{"formula": "amorphous In-Ga-Zn-O (In:Ga:Zn = 1:3:6)", "case": "O atom (bonded to 1 In and 3 Zn; 3.50 Å from the defect) at an O vacancy (charge +2; the missing O was bonded to 1 Ga and 3 Zn; nearest metals Zn at 2.0 Å, Zn at 2.1 Å, Zn at 2.1 Å, Ga at 2.5 Å and Zn at 3.2 Å)", "xc": "r2SCAN", "remark": "not checked against measurements; a learned potential made the glass; without the cell's charged background, about 0.2 eV higher per unit of positive charge; with the core hole its sign may differ", "initial-state O 1s binding-energy shift (relative to its element's mean in the defect-free film) [eV]": 0.01, "initial-state O 1s binding-energy shift (relative to the same atom without the defect) [eV]": 0.02}
{"formula": "amorphous In-Ga oxide (In:Ga = 1:2)", "case": "O atom (bonded to 2 In and 1 Ga; 2.89 Å from the defect) at an O vacancy holding two H (charge +2; as one H on metal and a hydroxyl; the missing O was bonded to 3 Ga; nearest metals Ga at 1.8 Å, Ga at 2.3 Å, Ga at 2.7 Å, Ga at 3.0 Å and Ga at 3.0 Å)", "xc": "r2SCAN", "remark": "not checked against measurements; a learned potential made the glass; without the cell's charged background, about 0.2 eV higher per unit of positive charge; with the core hole its sign may differ", "initial-state O 1s binding-energy shift (relative to its element's mean in the defect-free film) [eV]": -0.44, "initial-state O 1s binding-energy shift (relative to the same atom without the defect) [eV]": 0.04}
{"formula": "amorphous In-Ga-Zn-O (In:Ga:Zn = 1:4:1)", "case": "O atom (bonded to 2 In and 1 Ga; 3.37 Å from the defect) at interstitial H (charge -1; as a hydroxyl; nearest metals Ga at 2.4 Å, Ga at 2.5 Å, In at 2.5 Å, Ga at 3.3 Å and Ga at 3.5 Å)", "xc": "r2SCAN", "remark": "not checked against measurements; a learned potential made the glass; the structure isn't a minimum in HSE06; metals trap two of the electrons, and in HSE06 such forms are almost never as stable as charge +1; includes a lasting rearrangement of the glass; without the cell's charged background, about 0.2 eV higher per unit of positive charge; with the core hole its sign may differ", "initial-state O 1s binding-energy shift (relative to its element's mean in the defect-free film) [eV]": 0.14, "initial-state O 1s binding-energy shift (relative to the same atom without the defect) [eV]": 0.01}
{"formula": "amorphous In-Ga-Zn-O (In:Ga:Zn = 5:1:6)", "case": "O atom (bonded to 2 In and 1 Zn; 3.35 Å from the defect) at an O vacancy holding one H (charge -1; as H on metal; the missing O was bonded to 1 In, 1 Ga and 2 Zn; nearest metals Ga at 1.5 Å, Zn at 1.9 Å, In at 2.0 Å, Zn at 2.7 Å and Zn at 2.8 Å)", "xc": "r2SCAN", "remark": "not checked against measurements; a learned potential made the glass; it may ionize in a larger cell; metals trap two of the electrons, and in HSE06 such forms are almost never as stable as charge +1; without the cell's charged background, about 0.2 eV higher per unit of positive charge; with the core hole its sign may differ", "initial-state O 1s binding-energy shift (relative to its element's mean in the defect-free film) [eV]": -0.37, "initial-state O 1s binding-energy shift (relative to the same atom without the defect) [eV]": -0.04}
{"formula": "a-InGaZnO4 at a low density of 5.53 g/cm³", "case": "O atom (bonded to 1 In, 1 Ga and 1 Zn; 3.37 Å from the defect) at two interstitial H from a split H2 (charge 0; as one H on metal and a hydroxyl; the metals nearest to either H are Zn at 1.7 Å, Zn at 1.7 Å, Zn at 2.3 Å, Ga at 2.4 Å and Ga at 2.6 Å)", "xc": "r2SCAN", "remark": "not checked against measurements; a learned potential made the glass; with the core hole its sign may differ", "initial-state O 1s binding-energy shift (relative to its element's mean in the defect-free film) [eV]": -0.19, "initial-state O 1s binding-energy shift (relative to the same atom without the defect) [eV]": 0.07}
{"formula": "amorphous indium-gallium oxide (2:1 In:Ga)", "case": "O atom (bonded to 3 In and 1 Ga; 2.34 Å from the defect) at an O vacancy (charge 0; the missing O was bonded to 2 In and 2 Ga; nearest metals In at 1.8 Å, Ga at 1.8 Å, In at 2.1 Å, Ga at 2.3 Å and Ga at 3.7 Å)", "xc": "r2SCAN", "remark": "not checked against measurements; a learned potential made the glass; with the core hole its sign may differ", "initial-state O 1s binding-energy shift (relative to its element's mean in the defect-free film) [eV]": 0.49, "initial-state O 1s binding-energy shift (relative to the same atom without the defect) [eV]": 0.32}
{"formula": "amorphous indium-gallium oxide (1:5 In:Ga)", "case": "O atom (bonded to 3 Ga; 2.33 Å from the defect) at an O vacancy (charge +2; the missing O was bonded to 3 Ga; nearest metals Ga at 1.8 Å, Ga at 2.3 Å, Ga at 2.4 Å, Ga at 2.5 Å and In at 3.5 Å)", "xc": "r2SCAN", "remark": "not checked against measurements; a learned potential made the glass; without the cell's charged background, about 0.2 eV higher per unit of positive charge; with the core hole its sign may differ", "initial-state O 1s binding-energy shift (relative to its element's mean in the defect-free film) [eV]": 0.42, "initial-state O 1s binding-energy shift (relative to the same atom without the defect) [eV]": 0.55}
{"formula": "amorphous indium-zinc oxide (1:2 In:Zn)", "case": "O atom (bonded to 2 In and 1 Zn; to 2 In and 2 Zn without the defect; 3.99 Å from the defect) at an O vacancy (charge +2; the missing O was bonded to 1 In and 3 Zn; nearest metals Zn at 1.9 Å, Zn at 2.3 Å, In at 2.3 Å, Zn at 2.6 Å and Zn at 2.9 Å)", "xc": "r2SCAN", "remark": "not checked against measurements; a learned potential made the glass; without the cell's charged background, about 0.2 eV higher per unit of positive charge; with the core hole its sign may differ", "initial-state O 1s binding-energy shift (relative to its element's mean in the defect-free film) [eV]": -0.40, "initial-state O 1s binding-energy shift (relative to the same atom without the defect) [eV]": 0.05}
{"formula": "amorphous In-Ga-Zn-O (In:Ga:Zn = 2:3:1)", "case": "O atom (bonded to 2 In and 1 Ga; to 3 In and 1 Ga without the defect; 2.07 Å from the defect) at an O vacancy (charge +2; the missing O was bonded to 3 In and 1 Ga; nearest metals In at 2.4 Å, In at 2.4 Å, In at 2.5 Å, Ga at 2.6 Å and Ga at 2.6 Å)", "xc": "r2SCAN", "remark": "not checked against measurements; a learned potential made the glass; includes a lasting rearrangement of the glass; without the cell's charged background, about 0.2 eV higher per unit of positive charge; with the core hole its sign may differ", "initial-state O 1s binding-energy shift (relative to its element's mean in the defect-free film) [eV]": 0.28, "initial-state O 1s binding-energy shift (relative to the same atom without the defect) [eV]": 0.35}
{"formula": "amorphous gallium-zinc oxide (2:1 Ga:Zn)", "case": "O atom (bonded to 1 Ga and 2 Zn; 3.77 Å from the defect) at interstitial H (charge +1; as a hydroxyl; nearest metals Ga at 2.5 Å, Zn at 2.6 Å, Ga at 3.2 Å, Zn at 3.3 Å and Ga at 3.3 Å)", "xc": "r2SCAN", "remark": "not checked against measurements; a learned potential made the glass; includes a lasting rearrangement of the glass; without the cell's charged background, about 0.2 eV higher per unit of positive charge; with the core hole its sign may differ", "initial-state O 1s binding-energy shift (relative to its element's mean in the defect-free film) [eV]": 0.13, "initial-state O 1s binding-energy shift (relative to the same atom without the defect) [eV]": -0.08}
{"formula": "amorphous gallium-zinc oxide (1:1 Ga:Zn)", "case": "O atom (bonded to 2 Ga and 1 Zn; 2.75 Å from the defect) at interstitial H (charge +1; as a hydroxyl; nearest metals Zn at 2.3 Å, Ga at 2.6 Å, Ga at 2.6 Å, Zn at 2.6 Å and Zn at 2.7 Å)", "xc": "r2SCAN", "remark": "not checked against measurements; a learned potential made the glass; without the cell's charged background, about 0.2 eV higher per unit of positive charge; with the core hole its sign may differ", "initial-state O 1s binding-energy shift (relative to its element's mean in the defect-free film) [eV]": -0.35, "initial-state O 1s binding-energy shift (relative to the same atom without the defect) [eV]": 0.17}
{"formula": "amorphous gallium-zinc oxide (1:5 Ga:Zn)", "case": "O atom (bonded to 4 Zn; 2.83 Å from the defect) at an O vacancy (charge +2; the missing O was bonded to 4 Zn; nearest metals Zn at 2.3 Å, Zn at 2.4 Å, Zn at 2.6 Å, Zn at 3.3 Å and Zn at 3.4 Å)", "xc": "r2SCAN", "remark": "not checked against measurements; a learned potential made the glass; without the cell's charged background, about 0.2 eV higher per unit of positive charge; with the core hole its sign may differ", "initial-state O 1s binding-energy shift (relative to its element's mean in the defect-free film) [eV]": 0.18, "initial-state O 1s binding-energy shift (relative to the same atom without the defect) [eV]": 0.49}
{"formula": "amorphous In-Ga-Zn-O (In:Ga:Zn = 1:1:2)", "case": "O atom (bonded to 1 In and 3 Zn; 2.98 Å from the defect) at an O vacancy holding two H (charge +2; as one H on metal and a hydroxyl; the missing O was bonded to 1 Ga and 2 Zn; nearest metals Ga at 1.9 Å, Zn at 2.0 Å, Zn at 2.5 Å, Ga at 3.3 Å and Zn at 3.4 Å)", "xc": "r2SCAN", "remark": "not checked against measurements; a learned potential made the glass; without the cell's charged background, about 0.2 eV higher per unit of positive charge; with the core hole its sign may differ", "initial-state O 1s binding-energy shift (relative to its element's mean in the defect-free film) [eV]": 0.64, "initial-state O 1s binding-energy shift (relative to the same atom without the defect) [eV]": 0.72}
{"formula": "amorphous indium-gallium oxide (1:1 In:Ga)", "case": "O atom (bonded to 2 In and 2 Ga; 3.32 Å from the defect) at an O vacancy holding one H (charge +1; as H on metal; the missing O was bonded to 1 In and 2 Ga; nearest metals Ga at 1.6 Å, In at 2.1 Å, Ga at 2.1 Å, In at 3.5 Å and Ga at 3.7 Å)", "xc": "r2SCAN", "remark": "not checked against measurements; a learned potential made the glass; without the cell's charged background, about 0.2 eV higher per unit of positive charge; with the core hole its sign may differ", "initial-state O 1s binding-energy shift (relative to its element's mean in the defect-free film) [eV]": 0.47, "initial-state O 1s binding-energy shift (relative to the same atom without the defect) [eV]": -0.11}
{"formula": "amorphous indium-zinc oxide (2:1 In:Zn)", "case": "O atom (of a hydroxyl; neighbours Zn at 1.98 Å (which has 4 O), In at 2.09 Å (5 O), In at 2.52 Å (6 O); H at 0.977 Å; 0.98 Å from the defect) at interstitial H (charge -1; as a hydroxyl; nearest metals In at 2.4 Å, In at 2.5 Å, In at 2.6 Å, Zn at 2.6 Å and In at 2.9 Å)", "xc": "r2SCAN", "remark": "not checked against measurements; a learned potential made the glass; the structure isn't a minimum in HSE06; it may ionize in a larger cell; metals trap two of the electrons, and in HSE06 such forms are almost never as stable as charge +1; includes a lasting rearrangement of the glass; without the cell's charged background, about 0.2 eV higher per unit of positive charge; with the core hole its sign may differ", "initial-state O 1s binding-energy shift (relative to its element's mean in the defect-free film) [eV]": 0.53, "initial-state O 1s binding-energy shift (relative to the same atom without the defect) [eV]": 0.90}
{"formula": "amorphous gallium-zinc oxide (5:1 Ga:Zn)", "case": "O atom (bonded to 3 Ga; 2.74 Å from the defect) at an O vacancy with two H 2.7 and 4.2 Å away (charge +2; as one H on metal and a hydroxyl; the missing O was bonded to 3 Ga; the metals nearest to the vacant site are Ga at 2.0 Å, Ga at 2.1 Å, Ga at 2.4 Å, Ga at 2.8 Å and Ga at 3.4 Å)", "xc": "r2SCAN", "remark": "not checked against measurements; a learned potential made the glass; without the cell's charged background, about 0.2 eV higher per unit of positive charge; with the core hole its sign may differ", "initial-state O 1s binding-energy shift (relative to its element's mean in the defect-free film) [eV]": 0.85, "initial-state O 1s binding-energy shift (relative to the same atom without the defect) [eV]": 0.14}